{"formula": "YbSi2O2N2", "sg": "P1", "xc": "r²SCAN", "mean Bader charge (Yb) [e]": 1.65, "mean Bader charge (Si) [e]": 3.23, "mean Bader charge (O) [e]": -1.63, "mean Bader charge (N) [e]": -2.43}
{"formula": "FeRh4Ir4", "sg": "I4/mmm", "xc": "r²SCAN", "mean Bader charge (Fe) [e]": 0.81, "mean Bader charge (Rh) [e]": 0.00, "mean Bader charge (Ir) [e]": -0.20}
{"formula": "Ba3Ga5", "sg": "Cmcm", "xc": "r²SCAN", "mean Bader charge (Ba) [e]": 1.13, "mean Bader charge (Ga) [e]": -0.68}
{"formula": "LaMg8Ni4", "sg": "I4/mmm", "xc": "r²SCAN", "mean Bader charge (La) [e]": 1.03, "mean Bader charge (Mg) [e]": 1.25, "mean Bader charge (Ni) [e]": -2.77}
{"formula": "RbMg(NH)(NH2)", "sg": "Pnma", "xc": "r²SCAN+rVV10", "mean Bader charge (Rb) [e]": 0.81, "mean Bader charge (Mg) [e]": 1.69, "mean Bader charge (N) [e]": -1.65, "mean Bader charge (H) [e]": 0.27}
{"formula": "PuTe3", "sg": "Cmcm", "xc": "r²SCAN+rVV10", "mean Bader charge (Pu) [e]": 1.54, "mean Bader charge (Te) [e]": -0.51}
{"formula": "Gd2Re3B6", "sg": "C2/c", "xc": "r²SCAN", "mean Bader charge (Gd) [e]": 1.55, "mean Bader charge (Re) [e]": 0.17, "mean Bader charge (B) [e]": -0.60}
{"formula": "Ni4Rh3Zn", "sg": "I4/mmm", "xc": "r²SCAN", "mean Bader charge (Ni) [e]": 0.11, "mean Bader charge (Rh) [e]": -0.27, "mean Bader charge (Zn) [e]": 0.38}
{"formula": "La6Se5S", "sg": "C2/m", "xc": "r²SCAN+rVV10", "mean Bader charge (La) [e]": 1.54, "mean Bader charge (Se) [e]": -1.52, "mean Bader charge (S) [e]": -1.65}
{"formula": "CuCoF4", "sg": "Cmmm", "xc": "r²SCAN+U", "mean Bader charge (Cu) [e]": 1.44, "mean Bader charge (Co) [e]": 1.57, "mean Bader charge (F) [e]": -0.75}
{"formula": "NbFeRuZn", "sg": "I-4m2", "xc": "r²SCAN", "mean Bader charge (Nb) [e]": 1.01, "mean Bader charge (Fe) [e]": -0.03, "mean Bader charge (Ru) [e]": -1.00, "mean Bader charge (Zn) [e]": 0.03}
{"formula": "C14H12CdN4O2S2", "sg": "P-1", "xc": "r²SCAN+rVV10", "mean Bader charge (Cd) [e]": 1.22, "mean Bader charge (C) [e]": 0.33, "mean Bader charge (O) [e]": -1.16, "mean Bader charge (N) [e]": -1.36, "mean Bader charge (H) [e]": 0.13, "mean Bader charge (S) [e]": 0.14}